Simulation summary

Q: What does r2SCAN+rVV10 shifted to the HSE06 gap give for C16H14K2N6O5 (C2, monoclinic)?
A: The refractive index at long wavelengths is 1.74, the electronic permittivity is 3.04, the refractive index at 589 nm is 1.79, the birefringence at long wavelengths is 0.148, the birefringence at 589 nm is 0.165 and the Abbe number is 21.

Task: estimate the r2SCAN+rVV10 shifted to the HSE06 gap result for Tl2PbBe2F8 (R-3m, rhombohedral).
Answer: refractive index at long wavelengths 1.76, electronic permittivity 3.09, refractive index at 589 nm 1.79, birefringence at long wavelengths 0.019, birefringence at 589 nm 0.025 and Abbe number 35

Task: estimate the r2SCAN+rVV10 shifted to the HSE06 gap result for HgGaAlSe4 (I-4, tetragonal).
Answer: refractive index at long wavelengths 2.63, electronic permittivity 6.93, refractive index at 589 nm 2.97, birefringence at long wavelengths 0.036, birefringence at 589 nm 0.152 and onset of direct absorption at 1 per μm 2.11 eV

Task: estimate the r2SCAN+rVV10 shifted to the HSE06 gap result for RbNa3Ag2Sb2 (Pm, monoclinic).
Answer: refractive index at long wavelengths 3.07, electronic permittivity 9.43, refractive index at 589 nm 3.94, birefringence at long wavelengths 0.662, birefringence at 589 nm 1.684 and onset of direct absorption at 1 per μm 1.39 eV

Q: What does r2SCAN shifted to the HSE06 gap give for PbLaO2Cl (P21/m)?
A: The refractive index at long wavelengths is 1.99, the electronic permittivity is 3.96, the refractive index at 589 nm is 2.04, the birefringence at long wavelengths is 0.067, the birefringence at 589 nm is 0.072 and the Abbe number is 26.

Q: What does r2SCAN shifted to the HSE06 gap give for CsLi6IrO6 (R-3m, rhombohedral)?
A: The refractive index at long wavelengths is 2.14, the electronic permittivity is 4.59, the refractive index at 589 nm is 1.96, the birefringence at long wavelengths is 0.210, the birefringence at 589 nm is 0.790 and the onset of direct absorption at 1 per μm is 1.67 eV.

Task: estimate the r2SCAN+U shifted to the HSE06 gap result for Mg14NiAlO16 (Pmmm, orthorhombic).
Answer: refractive index at long wavelengths 1.73, electronic permittivity 3.00, refractive index at 589 nm 1.75, birefringence at long wavelengths 0.024, birefringence at 589 nm 0.030 and onset of direct absorption at 1 per μm 4.84 eV

Q: What does r2SCAN+U shifted to the HSE06 gap give for Ra4NiRe2O12 (R-3m, rhombohedral)?
A: The refractive index at long wavelengths is 2.28, the electronic permittivity is 5.20, the refractive index at 589 nm is 2.39, the birefringence at long wavelengths is 0.037, the birefringence at 589 nm is 0.036 and the Abbe number is 14.

Q: What does r2SCAN shifted to the HSE06 gap + spin-orbit coupling give for BaAuNpO6 (C2, monoclinic)?
A: The refractive index at long wavelengths is 2.12, the electronic permittivity is 4.48, the refractive index at 589 nm is 2.26, the birefringence at long wavelengths is 0.234, the birefringence at 589 nm is 0.280 and the onset of direct absorption at 1 per μm is 2.38 eV.

Task: estimate the r2SCAN shifted to the HSE06 gap result for Pb2NiPaS5 (Cmc21, orthorhombic).
Answer: refractive index at long wavelengths 2.97, electronic permittivity 8.83, refractive index at 589 nm 3.40, birefringence at long wavelengths 0.314, birefringence at 589 nm 0.557 and onset of direct absorption at 1 per μm 1.72 eV

Q: What does r2SCAN shifted to the HSE06 gap give for ScGaO3 (C2/c, monoclinic)?
A: The refractive index at long wavelengths is 1.89, the electronic permittivity is 3.58, the refractive index at 589 nm is 1.92, the birefringence at long wavelengths is 0.059, the birefringence at 589 nm is 0.061 and the Abbe number is 42.

Q: What does r2SCAN+rVV10 shifted to the HSE06 gap give for In6SnTe10 (C2)?
A: The refractive index at long wavelengths is 3.05, the electronic permittivity is 9.27, the refractive index at 589 nm is 3.72, the birefringence at long wavelengths is 0.038, the birefringence at 589 nm is 0.042 and the onset of direct absorption at 1 per μm is 1.76 eV.

Task: estimate the r2SCAN+rVV10 shifted to the HSE06 gap result for C9H13N5O5 (P21, monoclinic).
Answer: refractive index at long wavelengths 1.72, electronic permittivity 2.96, refractive index at 589 nm 1.77, birefringence at long wavelengths 0.359, birefringence at 589 nm 0.431 and Abbe number 20

Q: What does r2SCAN shifted to the HSE06 gap give for Rb2Hg2TeO6 (C2/m, monoclinic)?
A: The refractive index at long wavelengths is 1.94, the electronic permittivity is 3.75, the refractive index at 589 nm is 2.01, the birefringence at long wavelengths is 0.170, the birefringence at 589 nm is 0.204 and the onset of direct absorption at 1 per μm is 2.63 eV.

Q: What does r2SCAN+U shifted to the HSE06 gap give for VOF2 (P1, triclinic)?
A: The refractive index at long wavelengths is 1.83, the electronic permittivity is 3.35, the refractive index at 589 nm is 1.88, the birefringence at long wavelengths is 0.433, the birefringence at 589 nm is 0.483 and the Abbe number is 20.

Q: What does r2SCAN+rVV10 shifted to the HSE06 gap give for C12H14Br2CdN2 (P21/c)?
A: The refractive index at long wavelengths is 1.79, the electronic permittivity is 3.21, the refractive index at 589 nm is 1.83, the birefringence at long wavelengths is 0.242, the birefringence at 589 nm is 0.267 and the Abbe number is 28.

Task: estimate the r2SCAN+rVV10 shifted to the HSE06 gap result for CsMnS2 (C2/c, monoclinic).
Answer: refractive index at long wavelengths 2.22, electronic permittivity 4.92, refractive index at 589 nm 2.20, birefringence at long wavelengths 0.419, birefringence at 589 nm 0.527 and onset of direct absorption at 1 per μm 1.42 eV

Task: estimate the r2SCAN+U shifted to the HSE06 gap result for Sr2MnTaO6 (P21/c, monoclinic).
Answer: refractive index at long wavelengths 2.07, electronic permittivity 4.28, refractive index at 589 nm 2.13, birefringence at long wavelengths 0.125, birefringence at 589 nm 0.159 and onset of direct absorption at 1 per μm 2.91 eV

Q: What does r2SCAN shifted to the HSE06 gap give for Cs2AuF4 (P4/mmm, tetragonal)?
A: The refractive index at long wavelengths is 1.54, the electronic permittivity is 2.38, the refractive index at 589 nm is 1.56, the birefringence at long wavelengths is 0.042, the birefringence at 589 nm is 0.051 and the Abbe number is 32.

Task: estimate the r2SCAN shifted to the HSE06 gap result for BaAg2PdF6 (C2/m, monoclinic).
Answer: refractive index at long wavelengths 1.68, electronic permittivity 2.83, refractive index at 589 nm 1.70, birefringence at long wavelengths 0.083, birefringence at 589 nm 0.090 and Abbe number 40

Q: What does r2SCAN+rVV10 shifted to the HSE06 gap give for KNa2PS4 (I-42m)?
A: The refractive index at long wavelengths is 1.93, the electronic permittivity is 3.72, the refractive index at 589 nm is 1.98, the birefringence at long wavelengths is 0.022, the birefringence at 589 nm is 0.025 and the Abbe number is 24.

Q: What does r2SCAN shifted to the HSE06 gap give for LaAcO2Te (I4mm)?
A: The refractive index at long wavelengths is 2.41, the electronic permittivity is 5.80, the refractive index at 589 nm is 2.56, the birefringence at long wavelengths is 0.122, the birefringence at 589 nm is 0.183 and the Abbe number is 11.

Task: estimate the r2SCAN+rVV10 shifted to the HSE06 gap result for PbSc2Se4 (Pnma, orthorhombic).
Answer: refractive index at long wavelengths 3.03, electronic permittivity 9.21, refractive index at 589 nm 3.45, birefringence at long wavelengths 0.050, birefringence at 589 nm 0.077 and onset of direct absorption at 1 per μm 2.52 eV

Q: What does r2SCAN+rVV10 shifted to the HSE06 gap give for KBiSnS3 (P21/m, monoclinic)?
A: The refractive index at long wavelengths is 2.76, the electronic permittivity is 7.64, the refractive index at 589 nm is 3.17, the birefringence at long wavelengths is 0.120, the birefringence at 589 nm is 0.136 and the onset of direct absorption at 1 per μm is 2.20 eV.

Q: What does r2SCAN+rVV10 shifted to the HSE06 gap give for KCdSbBr6 (P312)?
A: The refractive index at long wavelengths is 2.04, the electronic permittivity is 4.17, the refractive index at 589 nm is 2.15, the birefringence at long wavelengths is 0.031, the birefringence at 589 nm is 0.040 and the Abbe number is 13.

Q: What does r2SCAN+U shifted to the HSE06 gap give for BaInMoF6 (P-3, trigonal)?
A: The refractive index at long wavelengths is 1.76, the electronic permittivity is 3.10, the refractive index at 589 nm is 1.84, the birefringence at long wavelengths is 0.101, the birefringence at 589 nm is 0.210 and the Abbe number is 9.2.

Q: What does r2SCAN+U shifted to the HSE06 gap give for Ba3BiFe2O8 (P-3m1, trigonal)?
A: The refractive index at long wavelengths is 2.33, the electronic permittivity is 5.41, the refractive index at 589 nm is 2.60, the birefringence at long wavelengths is 0.162, the birefringence at 589 nm is 0.059 and the onset of direct absorption at 1 per μm is 1.74 eV.

Q: What does r2SCAN shifted to the HSE06 gap give for RbAsF6 (R-3, rhombohedral)?
A: The refractive index at long wavelengths is 1.41, the electronic permittivity is 2.00, the refractive index at 589 nm is 1.42, the birefringence at long wavelengths is 0.007, the birefringence at 589 nm is 0.007 and the Abbe number is 110.

Task: estimate the r2SCAN+rVV10 shifted to the HSE06 gap result for Na2BiInCl6 (R3, rhombohedral).
Answer: refractive index at long wavelengths 1.94, electronic permittivity 3.75, refractive index at 589 nm 2.02, birefringence at long wavelengths 0.003, birefringence at 589 nm 0.001 and Abbe number 15

Q: What does r2SCAN+rVV10 shifted to the HSE06 gap give for Rb5BiO4F2 (Amm2, orthorhombic)?
A: The refractive index at long wavelengths is 1.64, the electronic permittivity is 2.69, the refractive index at 589 nm is 1.68, the birefringence at long wavelengths is 0.007, the birefringence at 589 nm is 0.006 and the Abbe number is 20.

Q: What does r2SCAN+rVV10 shifted to the HSE06 gap give for K2IBr (R-3m)?
A: The refractive index at long wavelengths is 1.68, the electronic permittivity is 2.81, the refractive index at 589 nm is 1.71, the birefringence at long wavelengths is 0.003, the birefringence at 589 nm is 0.003 and the Abbe number is 31.

Task: estimate the r2SCAN+rVV10 shifted to the HSE06 gap result for C8H5KO4 (Pca21, orthorhombic).
Answer: refractive index at long wavelengths 1.71, electronic permittivity 2.91, refractive index at 589 nm 1.74, birefringence at long wavelengths 0.207, birefringence at 589 nm 0.231 and Abbe number 26